Computed values

the gas-phase reaction Ti(NiPr2)(OMe)3 → Ti(NHiPr)(OMe)3 + propene was studied in r2SCAN-D4//PBE0-D3(BJ) (remark: not checked against measurements), where its enthalpy of reaction at 298 K equals 73.5 kJ/mol.
An O atom (bonded to 2 Ga and 1 Zn; 3.73 Å from the defect) at interstitial H (charge -1; as H on metal; nearest metals Ga at 1.6 Å, Zn at 2.1 Å, Ga at 2.6 Å, Zn at 2.7 Å and Ga at 3.1 Å) in a-In–Ga–Zn–O with cation ratio In:Ga:Zn = 1:1:2 was studied in HSE06 on r2SCAN geometries (remark: such values missed their lab check; a learned potential made the glass; usually not the lowest form at this charge), where its C_Q(¹⁷O) equals 5.60 MHz.
dissociative electron attachment to gas-phase BFI yielding I⁻ and BF was studied in B2GP-PLYP-D3(BJ)//ωB97X-D3(BJ) (remark: not checked against measurements), where its thermochemical onset at 0 K equals -1.59 eV.
Within r2SCAN+rVV10, wurtzite GaN with Be on 8.33% of the cation sites and Ge on 8.33% of the cation sites (stress-free, one quasi-random Ga40Be4Ge4N48 cell) is found to have an average Born dynamical charge of Ga transverse to the c axis of 2.63 e, a mean Born effective charge of gallium parallel to the c axis of 2.77 e, an average Born dynamical charge of Be transverse to the c axis of 1.85 e, a mean Born effective charge of beryllium parallel to the c axis of 1.96 e, an average Born dynamical charge of Ge transverse to the c axis of 3.12 e and a mean Born effective charge of germanium parallel to the c axis of 3.13 e.